Simulation summary

GGA-PBE gives a P_N center in Hf2ZrCN (#160) (substitution level 1/7) a substitution energy E_sub of 2.01 eV.

r2SCAN+rVV10 gives CoNiIrSi6 (#44) a theoretical VBM–CBM gap of 0.00 eV.

GGA-PBE predicts that a neutral Vac_Si center in GdRuPdSi2 (#119) (supercell of 25 atoms) has a density of states within about 0.4 eV of the Fermi energy of 0.611 states/eV per atom, a spin polarization P close to the Fermi level of -16.14 %, a total magnetization of the cell of 35.37 μB and a maximum atom-resolved spin moment of 6.975 μB.

GGA-PBE gives AlGaF6 (#148) a D_calc of 3.608 g/cm³, a mean nearest-neighbour distance of 1.842 angstrom, a unit-cell edge length a of 5.093 angstrom, a c-axis length of 12.95 angstrom, a mean Ga–neighbor distance (6 nearest neighbors) of 1.916 angstrom and a mean Al–neighbor distance (6 nearest neighbors) of 1.831 angstrom.

GGA-PBEsol gives SnSi3 (P3m1) a unit-cell edge length a of 4.015 angstrom, a c-axis length of 6.671 angstrom, a D_calc of 3.618 g/cm³, a mean nearest-neighbour distance of 2.418 angstrom and a minimum pair distance r_min (H atoms omitted) of 2.361 angstrom.

HSE06@PBE gives LaAgO2 (#166) a theoretical VBM–CBM gap of 4.19 eV.

r2SCAN+rVV10 gives SnGe (#44) a density of states within about 0.4 eV of the Fermi energy of 0.075 states/eV per atom.

GGA-PBEsol gives AlCu (#2) a density of states within about 0.4 eV of the Fermi energy of 0.209 states/eV per atom.

GGA-PBE gives the (001) surface of AuCuFe2Bi2 (P-4m2) (15.2 Å film) an E_surf of 0.45 J m⁻².

r²SCAN predicts that a neutral Sn_i center in SrSnP (#129) (supercell of 24 atoms) has a density of states within about 0.4 eV of the Fermi energy of 0.198 states/eV per atom.

optB88-vdW gives the (001) surface of Ni2Cu3 (Immm) (12.4 Å film) (remark: doubtful) a density of states within about 0.2 eV of the Fermi energy of 0.804 states/eV per atom.

r²SCAN gives the (100) surface of Pb2SnSe2Te (Imm2) (8.7 Å film) (remark: doubtful: it includes the strain energy of another functional's geometry) an E_surf of 0.23 J m⁻².

GGA-PBEsol gives the (10-10) surface plane of LiMg2 (#164) (8.2 Å thick film) a density of states within about 0.2 eV of the Fermi energy of 0.414 states/eV per atom.

r²SCAN gives the (11-20) surface plane of TiTaC (#156) (6.1 Å thick film) a work function Φ of 3.34 eV.

PW91 gives Co5Pd2 (#166) a density of states within about 0.4 eV of the Fermi energy of 1.140 states/eV per atom, a spin polarization P close to the Fermi level of -65.12 % and a maximum atom-resolved spin moment of 1.780 μB.

MACE-MPA-0 (machine-learned potential) gives a neutral Ge_Si center (next to 1 Ge, 2 Si and 1 Sn) in Sn2GeSi5 (#25) (32-atom simulation cell, with respect to the elemental phases) an E_f of -0.06 eV.

HSE06@PBE gives the (111) surface plane of vacancy-ordered double perovskite Cs2SnBr6 (#225) (18.7 Å thick film) a CBM depth below vacuum of 4.54 eV.

SevenNet-0 (machine-learned potential) gives a neutral Mn_Si center in Mn2FeSi (#225) (32-atom simulation cell, with respect to the elemental phases) (remark: not the ground state) an E_f of 1.65 eV.

GGA-PBE gives the (11-20) surface plane of ZnSiN2 (#160) (7.6 Å thick film) a mean nearest-neighbour distance of 1.771 angstrom, a slab thickness d between the centres of the outermost atoms of 6.913 angstrom and a closest atom–atom distance of 1.643 angstrom.

DFT-LDA predicts that the (11-20) surface plane of CuPt-ordered InGaSb2 (4.5 Å thick film) has an ionization potential of 4.98 eV.

HSE predicts that a free-standing 2D crystal of BN (#187) (1-layer-thick film) has an ionization potential of 6.64 eV.

SevenNet-0 (machine-learned potential) gives a neutral Va_S center (site 2 of 4) in WMo2VS8 (#44) (24-atom simulation cell, with respect to the elemental phases) (remark: doubtful: it includes the strain energy of another functional's geometry) an E_f of 2.17 eV.

GGA-PBE gives RuAsP (#31) a unit-cell edge length a of 2.953 angstrom, a length of lattice vector b of 5.320 angstrom and a c-axis length of 6.077 angstrom.

HSE03 predicts that a neutral Vac_As center (next to 2 Ga and 2 In) in In2GaPAs2 (#44) (supercell of 30 atoms) (remark: doubtful) has a total magnetization of the cell of 1 μB.

GFN1-xTB (tight binding) gives a neutral Ge_i center in SnGe10Si (#6) (supercell of 24 atoms) a density of states within about 0.4 eV of the Fermi energy of 0.169 states/eV per atom.

rVV10 gives a sheet of Cd2AsPSe6 (R3) (4 layers) (remark: doubtful) an ionization potential of 5.93 eV.

GGA-PBEsol gives the (11-20) surface plane of In2GaAs2Sb (#156) (6.5 Å thick film) a CBM depth below vacuum of 4.59 eV.

r²SCAN gives Mo (#229) a density of states within about 0.2 eV of the Fermi energy of 0.569 states/eV per atom and an avg. Fermi velocity vF of 8.436 10⁵ m/s.

WC predicts that Ta2MoCN2 (#38) has a theoretical VBM–CBM gap of 0.00 eV.

r²SCAN gives the (11-20) surface of Ga2Al3PSb4 (R3m) (4.2 Å film) a CBM depth below vacuum of 3.66 eV.

GGA-PBE predicts that TaNbW2Si8 (#35) has a density of states within about 0.4 eV of the Fermi energy of 0.247 states/eV per atom.

PET-OMat-S+D3(BJ) (machine-learned potential) predicts that a free-standing 2D crystal of Sb2S3 (#166) (1-layer-thick film) has a cleaving energy of 0.30 J m⁻².